Relaxed structures from a DFT study of N on O's site near the interface of amorphous Al2O3 on amorphous InGaZn4O7

They can include metastable forms and reference structures, such as a clean host or a free molecule. Learned potentials proposed many of the starting structures, and made any amorphous part.

A periodic cell (Al52Ga11In11NO154Zn44, charge +4, net moment 1 μB), relaxed in HSE06:
273
Lattice="11 0 0 0 11 0 0 0 25.5228" pbc="T T T"
Zn 0.552 1.326 0.106
O 5.612 3.98 0.099
Zn 10.392 7.859 0.062
O 8.463 7.603 0.214
Al 10.647 4.579 0.304
Zn 5.056 8.585 0.293
Ga 6.657 0.454 0.434
In 7.307 5.648 0.446
Zn 2.188 6.99 0.414
O 7.003 9.682 0.565
O 3.212 8.849 0.746
Zn 8.628 2.273 1.336
O 5.972 7.113 1.32
O 3.018 5.565 1.381
O 3.998 1.848 1.617
O 10.434 1.526 1.798
O 7.766 3.988 1.966
O 6.873 1.342 2.05
O 10.793 4.484 2.124
In 7.687 8.362 2.074
In 5.701 3.145 2.193
O 1.046 7.512 2.151
Zn 4.468 6.452 2.348
Zn 1.428 5.598 2.558
Zn 2.477 8.89 2.581
Zn 10.689 10.826 2.677
Ga 3.095 0.946 2.948
O 9.545 9.267 2.923
O 1.692 10.677 2.961
Zn 0.362 2.713 3.13
O 8.212 6.694 3.236
O 4.893 4.8 3.299
In 9.007 4.697 3.51
Zn 10.694 7.748 3.483
O 3.863 7.856 3.605
Zn 6.313 0.47 3.694
O 6.963 9.478 3.66
O 2.209 2.396 3.762
O 4.382 10.916 3.773
O 5.401 2.402 4.33
O 2.035 5.397 4.442
Zn 5.268 8.893 4.473
In 3.492 3.789 4.649
Ga 8.678 9.946 4.554
O 10.238 3.295 4.691
O 10.322 0.048 4.757
Zn 5.837 5.623 4.778
O 1.055 8.469 4.841
O 10.094 6.279 4.874
Zn 1.209 10.447 4.946
Zn 2.652 7.254 5.018
O 7.617 4.788 5.141
Ga 8.175 6.892 5.117
O 7.69 0.397 5.216
Zn 4.33 0.58 5.612
O 6.399 7.27 5.594
In 0.401 4.825 5.683
Zn 9.497 1.501 5.838
O 8.918 8.527 5.816
In 6.54 3.08 5.972
O 4.822 4.502 6.138
O 2.48 0.213 6.192
O 5.069 9.773 6.227
In 10.834 8.096 6.47
O 1.793 3.572 6.614
O 3.352 7.55 6.8
Zn 6.705 10.938 6.857
O 5.377 1.533 7.042
Zn 1.561 1.665 6.994
O 8.07 2.13 7.117
O 0.497 6.288 7.303
Zn 5.785 8.267 7.271
Zn 3.121 9.563 7.279
O 10.737 1.381 7.534
Zn 4.324 5.777 7.467
O 1.006 9.181 7.755
N 8.524 4.475 8.108
O 8.736 5.776 8.177
Zn 2.086 7.117 8.239
O 7.223 4.257 8.424
O 6.79 9.688 8.385
Zn 9.838 2.808 8.477
Ga 1.988 3.937 8.455
Zn 4.183 1.273 8.551
O 5.45 6.883 8.622
Zn 0.206 10.739 8.579
Zn 7.016 2.222 8.732
O 2.992 5.351 8.802
O 2.527 2.219 8.884
O 3.87 10.381 8.929
Zn 10.543 5.887 8.977
O 0.298 4.062 9.309
Zn 6.928 5.962 9.375
O 9.591 10.342 9.684
In 8.104 8.95 9.768
O 5.698 1.511 9.918
O 2.593 7.731 10.004
O 8.636 2.29 10.076
Zn 5.593 10.355 10.08
O 1.199 0.058 10.255
Zn 4.543 7.244 10.305
O 10.634 7.115 10.397
O 7.633 7.203 10.592
In 2.837 9.757 10.71
Ga 8.705 0.593 10.817
In 2.14 1.787 10.97
Ga 1.252 7.319 11.203
O 7.32 10.428 11.191
O 6.561 4.004 11.339
Zn 0.371 4.443 11.339
O 4.761 8.956 11.252
Ga 5.371 2.534 11.415
O 3.686 3.218 11.438
Ga 8.32 3.571 11.427
Zn 10.839 10.097 11.434
O 9.511 4.909 11.682
O 3.534 0.437 11.792
Zn 9.124 6.992 11.811
O 4.891 6.221 12.006
Zn 3.449 4.973 12.09
O 1.638 5.773 12.148
O 1.26 8.932 12.054
O 9.845 0.573 12.196
O 0.747 2.749 12.159
O 9.449 8.806 12.557
Zn 6.456 5.436 12.83
O 8.429 2.594 12.996
Zn 4.784 7.979 13.004
Zn 7.787 9.693 13.04
O 5.657 1.661 13.111
Ga 10.246 2.08 13.225
Al 4.145 0.556 13.414
O 8.054 6.309 13.592
Zn 0.027 8.7 13.704
Zn 9.673 5.328 13.816
O 2.99 7.567 13.857
O 2.795 4.493 14.122
Al 1.935 6.143 14.085
O 6.433 8.421 14.066
Ga 7.067 2.418 14.221
Zn 1.642 2.694 14.171
O 0.149 6.771 14.166
O 3.246 1.674 14.32
Zn 4.374 3.23 14.258
O 6.196 4.116 14.341
O 4.262 9.994 14.313
O 0.283 1.268 14.427
O 10.516 3.755 14.363
O 7.225 10.761 14.577
O 1.268 9.676 14.856
Al 7.604 7.38 14.989
Al 2.872 8.938 14.954
Al 5.831 9.832 15.257
Al 0.386 0.034 15.594
O 7.812 1.927 15.818
O 9.132 7.833 15.818
O 1.677 5.966 15.893
O 9.718 10.442 15.928
Al 8.139 0.218 16.009
O 4.301 5.732 15.988
Al 0.062 6.796 16.009
Al 10.781 3.823 16.103
Al 5.887 4.837 16.094
O 1.522 3.281 16.207
O 4.636 3.291 16.221
Al 2.92 4.522 16.16
O 6.776 6.436 16.179
O 5.364 0.193 16.539
O 10.06 5.44 16.519
O 3.195 8.396 16.583
O 6.477 8.946 16.659
O 7.388 4.205 16.982
Al 9.746 9.009 16.982
O 0.873 0.589 17.098
O 0.343 8.227 17.056
Al 4.872 1.803 17.16
O 9.864 2.928 17.233
Al 3.575 6.54 17.445
Al 1.634 2.034 17.526
Al 7.972 2.588 17.56
Al 8.581 5.359 17.558
O 7.758 0.034 17.737
Al 6.455 7.489 17.777
Al 1.928 8.659 17.832
O 3.293 1.544 17.914
O 3.037 4.795 17.912
Al 6.11 10.274 17.972
O 6.2 2.363 18.233
O 5.086 6.531 18.406
O 7.818 6.623 18.527
O 2.45 7.218 18.625
O 9.481 9.45 18.667
O 2.234 10.053 18.814
O 1.107 2.99 18.897
O 5.936 8.828 19.017
O 8.815 1.921 19.082
Al 10.223 3.087 19.096
O 9.189 4.588 19.094
Al 8.959 0.162 19.248
Al 3.337 0.359 19.233
O 5.101 0.159 19.291
Al 2.515 4.225 19.472
Al 5.751 3.117 19.745
O 3.942 3.127 20.053
O 6.475 4.71 20.064
O 1.135 5.311 20.066
Al 8.197 5.64 20.141
Al 5.205 5.937 20.065
O 0.733 8.426 20.11
Al 10.007 8.525 20.057
O 10.68 0.252 20.244
Al 2.015 6.979 20.321
Al 1.194 10.158 20.388
O 9.325 7.024 20.457
Al 5.009 8.664 20.525
O 7.76 10.8 20.547
O 3.575 5.591 20.604
O 2.45 0.448 20.769
Al 6.11 0.356 20.841
O 10.542 3.017 20.933
O 3.294 8.348 20.959
O 5.852 7.193 21.137
O 5.863 2.065 21.152
Al 0.583 4.348 21.4
O 5.282 9.998 21.619
Al 10.75 1.413 21.657
O 9.546 9.188 21.659
Al 4.171 2.618 21.798
O 2.204 3.733 22.005
O 8.42 5.533 21.996
O 1.824 6.649 22.118
Al 9.04 7.278 22.185
Al 8.385 10.452 22.224
O 0.957 10.08 22.326
O 9.253 1.074 22.521
Al 3.281 5.34 22.461
Al 2.341 0.315 22.562
Al 2.966 8.067 22.729
O 3.935 1.147 22.778
O 4.676 4.06 22.752
O 1.058 1.614 22.941
O 6.836 0.303 22.967
O 10.818 4.789 22.956
Al 5.957 7.228 22.993
O 7.636 7.91 22.984
O 4.204 6.827 23.114
O 7.576 3.349 23.328
Al 8.986 4.546 23.29
O 10.431 7.49 23.317
Al 10.609 9.338 23.305
Al 5.057 10.561 23.341
Al 7.906 1.634 23.5
O 3.252 9.831 23.464
Al 0.855 6.333 23.64
Al 1.64 3.273 23.749
Al 6.042 4.171 23.838
O 8.939 9.893 23.909
O 2.275 5.085 24.043
O 6.503 5.837 24.024
O 5.759 8.853 24.046
O 1.943 7.844 24.223
Al 7.66 8.834 24.536
O 3.026 2.754 24.739
O 5.058 0.389 25.041
O 0.285 9.537 25.037
Al 2.115 9.557 24.971
O 0.396 3.171 25.102
O 9.043 4.732 25.078
O 8.014 1.452 25.225
O 0.334 6.138 25.421
O 2.175 0.31 25.473
Al 3.622 1.33 25.473
Zn 3.596 4.423 25.47

A periodic cell (Al52Ga11In11NO154Zn44, charge +4, net moment 1 μB), relaxed in HSE06:
273
Lattice="11 0 0 0 11 0 0 0 25.5228" pbc="T T T"
Zn 3.642 4.356 0.024
Zn 0.58 1.323 0.091
O 5.626 3.961 0.109
Zn 2.405 6.841 0.125
Al 10.671 4.603 0.28
O 8.557 7.652 0.273
Zn 5.093 8.642 0.304
Ga 6.695 0.485 0.45
Zn 10.566 7.897 0.366
In 7.385 5.734 0.458
O 7.035 9.71 0.561
O 3.214 8.779 0.709
Zn 8.656 2.329 1.308
O 6.011 7.172 1.348
O 3.007 5.588 1.388
O 4.025 1.876 1.631
O 10.45 1.568 1.762
O 7.796 4.066 1.95
O 6.944 1.369 2.056
O 10.777 4.537 2.098
O 0.812 7.617 2.076
In 7.701 8.457 2.111
In 5.778 3.17 2.208
Zn 4.463 6.523 2.319
Zn 1.347 5.749 2.465
Zn 2.362 8.86 2.499
Zn 10.673 10.896 2.69
Ga 3.092 0.953 2.938
O 1.695 10.686 2.939
O 9.52 9.361 2.953
Zn 0.336 2.783 3.085
O 4.891 4.837 3.212
O 8.325 6.808 3.251
In 8.975 4.756 3.538
Zn 10.558 7.758 3.532
O 3.797 7.909 3.555
O 2.184 2.418 3.72
O 6.963 9.617 3.688
O 4.418 0.023 3.799
Zn 6.37 0.629 3.799
O 5.652 2.493 4.326
O 1.96 5.471 4.367
Zn 5.23 8.97 4.41
In 3.42 3.885 4.461
O 10.201 3.348 4.638
Ga 8.682 10.008 4.611
O 10.313 0.131 4.747
Zn 5.748 5.687 4.744
O 1.021 8.466 4.824
Zn 1.17 10.432 4.913
O 10.068 6.325 4.971
Zn 2.664 7.295 5.033
Ga 8.102 6.937 5.149
O 7.583 4.967 5.174
O 7.734 0.411 5.438
O 6.299 7.352 5.496
In 0.373 4.848 5.649
Zn 4.296 0.542 5.655
O 8.894 8.558 5.84
Zn 9.429 1.557 5.876
O 4.628 4.583 5.958
In 6.467 3.26 6.123
O 2.433 0.211 6.159
O 4.964 9.711 6.207
In 10.822 8.074 6.473
O 1.659 3.562 6.625
O 3.338 7.633 6.814
Zn 6.565 10.712 6.839
Zn 1.491 1.655 6.888
O 5.423 1.43 7.037
O 8.25 2.587 7.209
Zn 5.424 8 7.218
O 0.479 6.265 7.339
Zn 2.99 9.577 7.302
O 10.715 1.321 7.519
Zn 4.423 5.12 7.771
O 0.957 9.182 7.753
O 5.971 3.863 8.198
Zn 2.208 6.96 8.205
O 6.589 9.511 8.373
Zn 4.171 1.28 8.54
Zn 9.786 2.705 8.487
Ga 1.788 3.854 8.46
Zn 6.906 2.214 8.648
O 8.623 6.85 8.567
Zn 0.221 10.742 8.573
O 5.394 6.628 8.703
O 2.465 2.186 8.887
O 2.863 5.202 8.886
Zn 10.487 5.932 8.944
O 3.801 10.389 8.927
O 0.072 4.042 9.266
Zn 6.403 5.114 9.52
In 8.146 8.902 9.473
N 8.063 6.226 9.592
O 9.575 10.328 9.613
O 5.705 1.361 9.948
O 2.604 7.697 9.975
Zn 5.58 10.269 10.039
O 8.546 2.26 10.059
O 1.16 0.036 10.284
Zn 4.564 7.25 10.292
O 10.687 6.921 10.541
O 7.756 7.11 10.559
In 2.816 9.742 10.696
Ga 8.641 0.526 10.752
In 2.124 1.764 10.972
O 7.352 10.254 11.11
Ga 1.326 7.276 11.218
O 6.544 3.977 11.257
Zn 0.321 4.487 11.347
O 4.736 8.925 11.267
Ga 5.356 2.424 11.393
O 3.706 3.174 11.439
Ga 8.32 3.516 11.435
Zn 10.815 10.079 11.444
O 3.498 0.411 11.817
O 9.472 4.856 11.79
O 4.944 6.179 12.009
Zn 9.248 6.998 11.96
O 1.266 8.902 12.04
O 9.784 0.567 12.135
O 0.721 2.762 12.12
Zn 3.486 4.931 12.085
O 1.693 5.729 12.168
O 9.489 8.816 12.603
Zn 6.472 5.419 12.894
O 8.408 2.564 13.008
Zn 4.792 7.953 13.008
Zn 7.792 9.69 13.004
O 5.652 1.619 13.112
Ga 10.243 2.043 13.187
Al 4.124 0.524 13.428
O 8.074 6.316 13.613
Zn 0.089 8.68 13.711
Zn 9.639 5.243 13.883
O 3.006 7.535 13.86
O 2.812 4.456 14.136
Al 1.945 6.106 14.076
O 0.15 6.735 14.147
O 6.454 8.416 14.056
Ga 7.062 2.352 14.237
Zn 1.638 2.668 14.168
O 0.316 1.188 14.332
O 3.247 1.649 14.346
Zn 4.382 3.196 14.267
O 6.217 4.076 14.336
O 4.279 9.967 14.326
O 10.526 3.682 14.384
O 7.247 10.762 14.563
O 1.309 9.646 14.87
Al 7.617 7.395 15.015
Al 2.905 8.9 14.969
Al 5.858 9.824 15.253
Al 0.411 0.015 15.567
O 7.833 1.906 15.83
O 9.162 7.811 15.832
O 1.677 5.941 15.881
O 9.744 10.421 15.917
Al 8.166 0.196 16.009
O 4.317 5.707 15.986
Al 0.063 6.782 15.994
Al 10.805 3.796 16.119
Al 5.903 4.809 16.101
O 1.541 3.256 16.207
O 4.677 3.264 16.223
Al 2.925 4.511 16.153
O 6.779 6.418 16.17
O 5.394 0.171 16.544
O 10.068 5.413 16.499
O 3.229 8.363 16.596
O 6.535 8.931 16.643
O 7.41 4.186 16.983
Al 9.78 8.998 16.987
O 0.891 0.59 17.064
O 0.37 8.204 17.052
Al 4.9 1.782 17.17
O 9.883 2.91 17.247
Al 1.664 2.014 17.527
Al 3.603 6.521 17.45
Al 7.993 2.567 17.571
Al 8.605 5.334 17.562
O 7.79 0.026 17.739
Al 6.478 7.47 17.772
Al 1.949 8.637 17.838
O 3.32 1.524 17.921
O 3.058 4.776 17.905
Al 6.147 10.264 17.98
O 6.224 2.349 18.242
O 5.111 6.513 18.41
O 7.842 6.608 18.514
O 2.47 7.194 18.624
O 9.515 9.449 18.666
O 2.246 10.046 18.806
O 1.134 2.971 18.895
O 5.959 8.811 19.004
O 8.836 1.914 19.097
Al 10.248 3.074 19.108
O 9.217 4.58 19.099
Al 3.364 0.336 19.24
O 5.131 0.143 19.299
Al 8.989 0.156 19.259
Al 2.539 4.209 19.467
Al 5.773 3.118 19.746
O 3.964 3.126 20.063
O 6.499 4.709 20.06
O 1.163 5.292 20.057
Al 8.22 5.635 20.139
Al 5.232 5.937 20.079
O 0.757 8.415 20.109
Al 10.031 8.522 20.061
O 10.707 0.249 20.248
Al 2.04 6.959 20.318
O 9.336 7.025 20.445
Al 1.214 10.147 20.398
Al 5.04 8.665 20.524
O 7.781 10.797 20.545
O 3.601 5.591 20.611
O 2.476 0.428 20.771
Al 6.139 0.358 20.863
O 10.581 3.012 20.937
O 3.317 8.351 20.939
O 5.894 2.073 21.153
O 5.876 7.197 21.151
Al 0.614 4.347 21.406
O 9.553 9.189 21.649
O 5.306 9.993 21.624
Al 10.78 1.408 21.666
Al 4.214 2.63 21.812
O 2.228 3.751 22.037
O 8.424 5.543 21.989
O 1.847 6.631 22.108
Al 9.047 7.292 22.173
Al 8.419 10.464 22.225
O 0.975 10.075 22.337
O 9.27 1.095 22.511
Al 3.308 5.353 22.478
Al 2.371 0.316 22.565
Al 2.978 8.093 22.698
O 3.967 1.154 22.775
O 4.709 4.079 22.761
O 6.855 0.319 22.948
O 1.09 1.612 22.949
O 10.833 4.8 22.946
Al 5.976 7.255 23.02
O 7.665 7.904 23.02
O 4.215 6.861 23.128
O 7.588 3.371 23.324
Al 8.999 4.561 23.28
O 10.438 7.49 23.272
Al 10.633 9.312 23.345
Al 5.09 10.563 23.35
Al 7.918 1.655 23.486
O 3.281 9.846 23.462
Al 0.815 6.358 23.603
Al 1.672 3.28 23.762
Al 6.063 4.191 23.871
O 8.972 9.915 23.904
O 2.33 5.119 24.076
O 6.505 5.863 24.067
O 5.792 8.874 24.055
O 1.917 7.891 24.152
Al 7.736 8.837 24.564
O 3.049 2.743 24.744
Al 2.131 9.562 24.968
O 5.09 0.393 25.055
O 0.424 3.183 25.097
O 9.066 4.752 25.06
O 0.309 9.558 25.063
O 8.034 1.481 25.209
O 0.384 6.146 25.392
O 2.216 0.306 25.497
Al 3.657 1.331 25.494

A periodic cell (Al52Ga11In11O155Zn44), relaxed in r2SCAN:
273
Lattice="11 0 0 0 11 0 0 0 25.5228" pbc="T T T"
Al 3.625 1.361 0.035
Zn 3.569 4.403 0.029
Zn 0.56 1.339 0.194
O 5.522 3.901 0.154
O 8.566 7.761 0.152
Al 10.687 4.587 0.333
Zn 2.252 6.977 0.36
Zn 10.521 7.912 0.425
Zn 5.092 8.643 0.362
Ga 6.65 0.509 0.495
In 7.567 5.823 0.647
O 7.009 9.738 0.562
O 3.211 8.849 0.773
Zn 8.625 2.31 1.411
O 2.997 5.609 1.425
O 6.015 7.207 1.412
O 3.96 1.88 1.692
O 10.431 1.564 1.822
O 6.878 1.373 2.104
O 7.768 3.989 2.05
O 10.857 4.481 2.124
O 0.878 7.611 2.073
In 7.755 8.461 2.103
In 5.707 3.204 2.26
Zn 4.467 6.527 2.369
O 8.697 6.606 2.545
Zn 1.359 5.708 2.568
Zn 2.369 8.906 2.617
Zn 10.737 10.903 2.791
O 9.55 9.372 2.937
Ga 3.058 0.96 3.043
O 1.685 10.687 3.023
Zn 0.342 2.786 3.152
O 4.877 4.886 3.311
Zn 10.495 7.693 3.516
In 8.954 4.828 3.623
O 3.804 7.917 3.608
O 6.961 9.591 3.636
Zn 6.323 0.63 3.834
O 2.17 2.443 3.792
O 4.416 10.991 3.806
O 5.497 2.522 4.37
O 1.96 5.472 4.431
Zn 5.272 8.966 4.427
Ga 8.657 10.025 4.585
O 10.212 3.375 4.692
In 3.437 3.853 4.658
O 10.294 0.174 4.779
Zn 5.748 5.764 4.819
O 0.935 8.381 4.831
O 9.967 6.311 5.021
Zn 2.617 7.309 5.064
Zn 1.025 10.327 5.227
O 7.681 0.45 5.336
O 7.574 5.026 5.258
O 6.364 7.396 5.555
Zn 4.322 0.547 5.681
In 0.391 4.833 5.737
O 8.934 8.649 5.779
Zn 9.452 1.589 5.894
Ga 8.139 6.872 5.898
O 4.66 4.674 6.084
O 2.469 0.263 6.157
In 6.469 3.252 6.161
O 5.078 9.774 6.191
O 1.86 3.596 6.639
In 10.764 7.955 6.588
O 3.283 7.74 6.817
Zn 6.666 10.809 6.895
O 5.424 1.474 7.024
Zn 1.552 1.667 7.001
O 8.225 2.486 7.12
Zn 5.38 8.168 7.233
O 0.6 6.176 7.414
O 0.793 9.532 7.408
Zn 2.86 9.618 7.379
O 10.736 1.506 7.568
O 8.763 6.902 7.716
Zn 4.704 5.13 7.967
O 6.272 4.051 8.192
Zn 2.375 6.805 8.208
O 6.783 9.621 8.409
Zn 9.73 2.887 8.518
Ga 2.003 3.85 8.502
O 5.616 6.771 8.522
Zn 4.263 1.199 8.557
Zn 0.077 10.861 8.609
Zn 7.018 2.357 8.763
Zn 7.322 5.639 8.831
O 2.591 2.133 8.869
Zn 10.266 5.738 8.924
O 3.877 10.313 8.901
O 3.139 5.14 9.114
In 8.377 8.518 9.147
O 8.815 4.487 9.319
O 0.421 4.023 9.391
O 9.546 10.159 9.664
O 2.37 7.751 9.828
O 5.715 1.406 9.913
O 8.585 2.057 10.045
Zn 5.72 10.239 10.051
O 10.441 7.17 10.222
O 1.189 10.986 10.227
O 7.546 7.086 10.408
Zn 5.541 7.291 10.38
In 2.867 9.625 10.666
Ga 8.584 0.388 10.794
In 2.164 1.715 10.957
Ga 1.086 7.284 11.027
Ga 8.443 3.696 11.079
Zn 3.481 5.126 11.203
O 4.784 8.856 11.227
O 6.62 3.923 11.318
O 7.208 10.359 11.315
Ga 5.429 2.492 11.361
Zn 0.427 4.417 11.351
Zn 10.81 10.008 11.384
O 3.725 3.204 11.492
Zn 8.994 6.962 11.721
O 3.501 0.33 11.792
O 9.624 4.956 11.815
O 4.952 6.154 11.926
O 1.713 5.791 12.018
O 1.208 8.829 12.019
O 0.741 2.681 12.136
O 9.796 0.442 12.162
O 9.415 8.664 12.624
Zn 6.485 5.319 12.745
O 8.466 2.658 12.852
Zn 4.75 7.859 12.961
Zn 7.755 9.594 12.999
O 5.652 1.639 13.098
Ga 10.197 2.004 13.108
Al 4.137 0.548 13.393
O 8.015 6.246 13.586
Zn 0.027 8.601 13.665
Zn 9.679 5.294 13.768
O 3.021 7.546 13.85
Zn 4.32 3.282 14.023
Al 2.011 6.088 13.994
Ga 7.124 2.438 14.084
Zn 1.587 2.701 14.12
O 6.354 8.335 14.082
O 2.733 4.445 14.197
O 0.226 6.684 14.197
O 3.209 1.679 14.268
O 6.194 4.088 14.305
O 4.24 9.997 14.309
O 0.219 1.259 14.39
O 10.533 3.738 14.366
O 7.222 10.651 14.579
O 1.251 9.635 14.811
Al 7.585 7.324 14.947
Al 2.872 8.932 14.917
Al 5.8 9.773 15.23
Al 0.38 0.01 15.53
O 7.808 1.905 15.735
O 9.061 7.834 15.818
Al 8.141 0.197 15.95
O 9.725 10.433 15.931
Al 5.902 4.789 16.029
O 4.354 5.711 15.983
O 1.825 6.022 15.956
Al 0.188 6.726 16.025
O 4.595 3.263 16.124
Al 10.762 3.782 16.087
Al 2.968 4.453 16.114
O 1.5 3.268 16.23
O 6.835 6.384 16.211
O 5.332 0.173 16.529
O 10.107 5.428 16.56
O 3.197 8.428 16.566
O 6.377 8.914 16.678
Al 9.741 8.978 16.948
O 0.917 0.542 17.038
O 7.399 4.164 16.957
O 0.342 8.204 17.047
Al 4.839 1.798 17.073
O 9.856 2.87 17.221
Al 3.518 6.506 17.384
Al 1.621 2.009 17.503
Al 7.963 2.542 17.502
Al 8.544 5.388 17.509
O 7.744 0.035 17.699
Al 6.427 7.473 17.776
Al 1.934 8.667 17.806
O 3.291 1.549 17.915
O 3.07 4.741 17.904
Al 6.085 10.262 17.954
O 6.166 2.344 18.177
O 5.031 6.566 18.414
O 7.788 6.617 18.55
O 2.429 7.212 18.607
O 9.483 9.443 18.648
O 2.224 10.049 18.821
O 1.097 2.95 18.901
O 8.784 1.918 19.08
Al 10.2 3.087 19.08
O 9.176 4.59 19.065
O 5.987 8.835 19.058
Al 8.944 0.155 19.219
Al 3.332 0.36 19.23
O 5.092 0.145 19.305
Al 2.51 4.194 19.458
Al 5.744 3.105 19.694
O 6.459 4.699 20.032
Al 10.006 8.513 20.043
O 3.944 3.115 20.08
O 1.139 5.305 20.052
Al 8.191 5.633 20.13
Al 5.197 5.94 20.059
O 0.734 8.421 20.13
O 10.679 0.265 20.244
Al 2.029 6.972 20.316
O 9.348 6.999 20.45
Al 1.187 10.155 20.404
O 7.759 10.817 20.538
O 3.575 5.589 20.618
Al 5.045 8.654 20.551
O 2.452 0.435 20.774
Al 6.107 0.354 20.84
O 10.534 3.043 20.922
O 3.314 8.348 20.964
O 5.91 2.078 21.125
O 5.86 7.167 21.17
Al 0.573 4.373 21.407
O 9.524 9.196 21.626
O 5.304 9.995 21.646
Al 10.746 1.442 21.651
Al 4.261 2.641 21.825
O 2.191 3.77 22.03
O 8.374 5.554 22.007
O 1.836 6.65 22.126
Al 9.034 7.304 22.173
Al 8.409 10.494 22.209
O 0.957 10.076 22.345
O 9.238 1.139 22.507
Al 3.289 5.344 22.492
Al 2.354 0.329 22.567
Al 2.978 8.08 22.737
O 3.967 1.158 22.755
O 4.718 4.091 22.796
O 1.07 1.625 22.92
O 6.842 0.331 22.985
O 10.791 4.82 22.951
O 7.637 7.946 22.989
O 4.215 6.837 23.145
Al 5.979 7.226 23.065
Al 8.958 4.588 23.325
O 10.44 7.501 23.263
O 7.555 3.385 23.384
Al 10.621 9.319 23.36
Al 5.075 10.577 23.372
Al 7.906 1.667 23.54
O 3.262 9.857 23.478
Al 0.824 6.365 23.647
Al 1.649 3.271 23.76
O 8.97 9.956 23.879
Al 6.042 4.224 23.984
O 2.283 5.099 24.076
O 5.758 8.876 24.079
O 6.54 5.887 24.192
O 1.945 7.873 24.217
Al 7.705 8.898 24.538
O 3.029 2.746 24.744
Al 2.126 9.579 25.002
O 5.052 0.424 25.073
O 0.401 3.167 25.096
O 9.078 4.74 25.111
O 0.302 9.548 25.075
O 8.027 1.483 25.266
O 0.346 6.155 25.416
O 2.181 0.33 25.499
